Simulation summary

Q: What does PET-MAD-S 1.6 (machine-learned potential) give for LiCaAs [P-6m2]?
A: The lowest optical phonon at the zone centre (negative if imaginary) is 118.8 cm⁻¹.

Task: estimate the PBEsol result for BaLaAu2As2 [P-3m1].
Answer: lowest optical phonon at the zone centre (negative if imaginary) 60.32 cm⁻¹, resistivity from phonons at 300 K (in the basal plane) 76.39 μΩ cm, resistivity from phonons at 300 K (along c) 2424 μΩ cm, electron-phonon coupling constant λ 0.564 and electrons' mean free path at 300 K 2.869 nm

Task: estimate the rVV10 result for Ge2In2S5 [P-3m1].
Answer: lowest optical phonon at the zone centre (negative if imaginary) 32.45 cm⁻¹

Task: estimate the r²SCAN result for Ba2P2O7 [C2/m] (at the lattice parameters of Sr2P2O7).
Answer: lowest optical phonon at the zone centre (negative if imaginary) -103.8 cm⁻¹, mean electronic relative permittivity 2.851 and long-wavelength refractive index (mean over directions) 1.688

Q: What does HSE06 give for Ba2IrZnN [P4/mmm]?
A: The lowest optical phonon at the zone centre (negative if imaginary) is 32.13 cm⁻¹.

Q: What does PET-OMAD-S (machine-learned potential) give for CsCl2 [C2/m]?
A: The lowest optical phonon at the zone centre (negative if imaginary) is 22.85 cm⁻¹.

Task: estimate the PBEsol result for Ge4Sn2S4TeSe [Cm].
Answer: lowest optical phonon at the zone centre (negative if imaginary) 36.00 cm⁻¹

Task: estimate the LDA result for Ge5Si2C [Cmm2] (pressure: 16 GPa).
Answer: lowest optical phonon at the zone centre (negative if imaginary) 65.76 cm⁻¹

Task: estimate the PBEsol result for Cu3NCl2I [Pm].
Answer: lowest optical phonon at the zone centre (negative if imaginary) -39.33 cm⁻¹

Task: estimate the r²SCAN result for Mg6Zr2NbPb3 [C2/m].
Answer: lowest optical phonon at the zone centre (negative if imaginary) 68.91 cm⁻¹

Q: What does r²SCAN give for Cd4SSeTe2 [R3m] (-1% biaxial strain in the (0001) plane)?
A: The lowest optical phonon at the zone centre (negative if imaginary) is 23.18 cm⁻¹.

Task: estimate the HSE06 result for Sn2PbSi [P-6m2].
Answer: lowest optical phonon at the zone centre (negative if imaginary) 22.32 cm⁻¹

Q: What does r²SCAN give for CaAuLi [Imm2]?
A: The lowest optical phonon at the zone centre (negative if imaginary) is 52.66 cm⁻¹.

Task: estimate the r²SCAN result for KNaPb2Br6 [R3] (+1.6% [1-100] uniaxial strain).
Answer: lowest optical phonon at the zone centre (negative if imaginary) 39.16 cm⁻¹, mean electronic relative permittivity 3.798 and long-wavelength refractive index (mean over directions) 1.949

Q: What does PET-OMat-S (machine-learned potential) give for SrCa2LaNi [P4/mmm]?
A: The lowest optical phonon at the zone centre (negative if imaginary) is 48.55 cm⁻¹.

Task: estimate the PET-MAD-S 1.6 (machine-learned potential) result for MoP [P-6m2].
Answer: lowest optical phonon at the zone centre (negative if imaginary) 341.8 cm⁻¹